r²SCAN run on orthorhombic NiSi [Pnma], Ir diffusing by the vacancy mechanism, starting pair Ir_Si–V_Si, lowest pair with Ir at Ni's site, cell axes with b < a < c finished: net Bader charge of the Ir atom in the transition state = -0.93 e, local magnetic moment on Ir in the transition state = 0 μB, saddle-point relaxation volume = -4.2 Å3, minimum Ir-Ni distance at the transition state = 2.45 Å, minimum Ir-Si distance at the transition state = 2.48 Å
harmonic transition-state theory on optB88-vdW//rev-vdW-DF2 run on ligand-dissociation step Ru(cyclo[CH2CHCHCHCHCH])(C6H6)* ⟶ Ru(C6H6)* + cyclo[CH2CHCHCHCHCH]* at the Ru(0001) surface (remark: the same calculation in rev-vdW-DF2 missed its lab check on barriers; an adsorbate's ring lies on the surface, and has nearly left its metal; the barrier may be far too high, as the path may not begin at the reactant's lowest pose) finished: log10 of the forward rate coefficient in s⁻¹ at 200 °C = 6.3, log10 of the forward rate coefficient in s⁻¹ at 300 °C = 7.7, log10 of the forward rate coefficient in s⁻¹ at 400 °C = 8.7
harmonic transition-state theory on optB88-vdW//rev-vdW-DF2 run on the reaction MoO2Cl2* → MoO2Cl* + Cl* on Mo(110) precovered with 3.6 CH3 per nm², 1.12 nm² cell (remark: the same calculation in rev-vdW-DF2 missed its lab check on clean surfaces' barriers; may be too fast, as any rise to the separated fragments isn't counted) finished: log10 of the forward rate coefficient in s⁻¹ at 200 °C = 7.5, log10 of the forward rate coefficient in s⁻¹ at 300 °C = 8.3, log10 of the forward rate coefficient in s⁻¹ at 400 °C = 8.9
r²SCAN+rVV10 run on α-cristobalite SiO2(101) with 4.9 single silanols per nm², reaction O-SiHMe2* + H2O → O-SiMe2(OH)* + H2 (co-reactant's ligand exchange; following O-H* + SiH2Me2 → O-SiHMe2* + H2; the grafted Si is bonded to one O of the surface), 1.63 nm² cell finished: final length of the Si-O bond formed in the reaction = 1.66 Å, final length of the H-O bond formed in the reaction = 0.98 Å